Computed values

Cs2TiTeS2 [Cmcm], (111) surface; r2SCAN; surface energy: 0.19 J/m²
scheelite-type GdAsO4; r2SCAN; density: 6.80 g/cm³; energy above competing phases: -196 meV/atom; cohesive energy: 5.61 eV/atom
GaZnY3CaSe8 [Pmn21]; derived from HSE06, and from the study of doping limits (r²SCAN+rVV10, against HSE06's band edges); span between the two doping limits: 0.70 eV
Mn3ZnB4 [Pmmm]; r2SCAN; shear modulus: 132 GPa; Young's modulus: 310 GPa
Ta3Ni2Si [Fd-3m], (100) surface, no spin; r2SCAN; surface energy: 2.86 J/m²
InNHF [Pmn21]; HSE06+D3; volume: 11.1 Å³ per atom
V2U2CuAgO12 [P21/c]; r2SCAN; magnetic moment: 0.00 μB per atom
PdIn7V7O32S [P1]; r²SCANh; magnetic moment: 0.04 μB per atom
fcc Hg, spin polarization neglected; r2SCAN; computed band gap: 0.00 eV; vs experiment: Hg (solid, R-3m): band gap 0 eV (a metal, no gap)
Be3W2Si [Cmcm], (130) facet; r2SCAN; work function: 4.77 eV
ScCdLiS3 [R-3m]; HSE06; computed band gap: 0.00 eV
Zn3BeAlAsS4 [P1]; r2SCAN; formation energy: -0.92 eV per atom
Mo3Ni2Na2O12 [Pna21]; r²SCAN+U; bulk modulus: 61 GPa
Ba7B30 [P4/mmm]; r2SCAN; bulk modulus: 72 GPa
Au2Co2WTa2 [I4/mmm]; r2SCAN; magnetic moment: 0.00 μB per atom
GaPd2Ca [Fm-3m], (331) facet; r2SCAN (remark: perhaps lowered by a distortion); surface energy: 0.75 J/m²